With HSE06, we obtain for the monoclinic Br2CsFSn (010) surface [P21/m, No. 11] (8.7 Å thick film) a γ_surf of 0.1 J/m^2. With mBEEF, we obtain for the (100) surface of SrS3 [P-421m] (16.6 Å film) (remark: doubtful: it includes the strain energy of another functional's geometry) a γ_surf of 0.3 J/m^2. Calculations on the tetragonal GaRu4Ti5 (110) surface [P4/mmm, No. 123] (8.7 Å thick film) with HSE06 (remark: doubtful: it includes the strain energy of another functional's geometry) yield a γ_surf of 2.5 J/m^2. Calculations on the orthorhombic CoGe2Zr3 (001) surface [Pnma, No. 62] (5.2 Å thick film) with HSE12 (remark: doubtful: it includes the strain energy of another functional's geometry) yield a γ_surf of 1.9 J/m^2. Calculations on the orthorhombic ordered Cd0.6Zn0.4Se0.4Te0.6 (100) surface [Imm2, No. 44] (6.5 Å thick film) with optB88-vdW (remark: doubtful: it includes the strain energy of another functional's geometry) yield a γ_surf of 0.4 J/m^2. With TM, we obtain for the monoclinic Br6Tl2Zr (110) surface [C2/m, No. 12] (11.9 Å thick film) (remark: doubtful: it includes the strain energy of another functional's geometry) a γ_surf of 0.1 J/m^2. With MACE-MPA-0 (machine-learned potential), we obtain for the monoclinic In4Ni3 (110) surface [C2/m, No. 12] (3.9 Å thick film) a γ_surf of 0.9 J/m^2. With rev-vdW-DF2, we obtain for the tetragonal BiYZr (100) surface [P4/nmm, No. 129] (10.8 Å thick film) (remark: doubtful: it includes the strain energy of another functional's geometry) a γ_surf of 1.4 J/m^2. With PBEsol, we obtain for the trigonal Co3Fe (10-10) surface [P-3m1, No. 164] (8.5 Å thick film) (remark: doubtful) a γ_surf of 2.8 J/m^2. Calculations on the (110) surface of FeSi2 [Fm-3m] (7.6 Å film) with PBEsol yield a γ_surf of 1.8 J/m^2. With r²SCAN, we obtain for the rhombohedral BaNiSn2 (11-20) surface [R-3m, No. 166] (6.5 Å thick film) a γ_surf of 0.7 J/m^2. Calculations on the tetragonal PdRh5 (110) surface [P4/mmm, No. 123] (3.8 Å thick film) with HSE06 (remark: doubtful: it includes the strain energy of another functional's geometry) yield a γ_surf of 2.4 J/m^2. Calculations on the tetragonal RuTi3 (110) surface [P4/mmm, No. 123] (8.6 Å thick film) with r²SCAN yield a γ_surf of 2.0 J/m^2. With SevenNet-l3i5 (machine-learned potential), we obtain for the hexagonal BRu (10-10) surface [P63/mmc, No. 194] (7.4 Å thick film) a γ_surf of 2.0 J/m^2. With PBEsol, we obtain for the cubic F6K2Ni (110) surface [Fm-3m, No. 225] (8.6 Å thick film) a γ_surf of 0.2 J/m^2. With PBEsol, we obtain for the tetragonal AuBr6Cs2Mn (100) surface [I4/mmm, No. 139] (7.7 Å thick film) a γ_surf of 0.1 J/m^2. With PET-OMAD-S (machine-learned potential), we obtain for the (100) surface of Ti3InN [C2/m] (8.9 Å film) a γ_surf of 1.6 J/m^2. Calculations on the rhombohedral C2N2TaZr3 (11-20) surface [R-3m, No. 166] (8.0 Å thick film) with r²SCAN+SOC (remark: doubtful: it includes the strain energy of another functional's geometry) yield a γ_surf of 3.1 J/m^2. With r²SCAN+SOC, we obtain for the cubic AgCs2F6Rh (110) surface [Fm-3m, No. 225] (12.4 Å thick film) (remark: doubtful: it includes the strain energy of another functional's geometry) a γ_surf of 0.4 J/m^2. Calculations on the (001) surface of Pt2Cu [Pnma] (12.2 Å film) with HSE06 (remark: doubtful: it includes the strain energy of another functional's geometry) yield a γ_surf of 1.7 J/m^2. Calculations on the tetragonal AuNb2V (110) surface [P4/mmm, No. 123] (9.1 Å thick film) with PBEsol yield a γ_surf of 2.1 J/m^2. Calculations on the monoclinic BaFS (100) surface [C2/m, No. 12] (11.7 Å thick film) with HSE06 yield a γ_surf of 0.6 J/m^2. With PET-OMat-S (machine-learned potential), we obtain for the rhombohedral Ni2Se3 (0001) surface [R-3c, No. 167] (5.2 Å thick film) a γ_surf of 0.4 J/m^2. Calculations on the orthorhombic Br4CsGa (100) surface [Pnma, No. 62] (6.1 Å thick film) with r²SCAN yield a γ_surf of 0.1 J/m^2. With MACE-MPA-0 (machine-learned potential), we obtain for the rhombohedral Ir2Sc4Si (0001) surface [R-3m, No. 166] (14.6 Å thick film) a γ_surf of 1.1 J/m^2. Calculations on the orthorhombic As2La3S (010) surface [Immm, No. 71] (9.0 Å thick film) with r²SCAN+SOC yield a γ_surf of 0.7 J/m^2. With mBEEF, we obtain for the tetragonal AuZr8 (100) surface [I4/mmm, No. 139] (9.5 Å thick film) (remark: doubtful: it includes the strain energy of another functional's geometry) a γ_surf of 1.7 J/m^2. With r²SCAN+rVV10, we obtain for the tetragonal Nb4Ti4Zn (100) surface [I4/mmm, No. 139] (9.4 Å thick film) a γ_surf of 2.4 J/m^2. Calculations on the monoclinic LaNb2O6 (110) surface [C2/m, No. 12] (7.3 Å thick film) with r²SCAN yield a γ_surf of 0.8 J/m^2. Calculations on the trigonal AgIn2Ni2 (10-10) surface [P-3m1, No. 164] (11.2 Å thick film) with PBEsol (remark: doubtful: the cell's symmetry or starting geometry may have kept it from a lower structure) yield a γ_surf of 1.5 J/m^2. With BEEF-vdW, we obtain for the (010) surface of Rb2CaSn2Se4 [C2/m] (6.2 Å film) (remark: doubtful: it includes the strain energy of another functional's geometry) a γ_surf of 0.4 J/m^2. Calculations on the trigonal BaGeO6Os (11-20) surface [P312, No. 149] (10.3 Å thick film) with HSE06 yield a γ_surf of 0.4 J/m^2.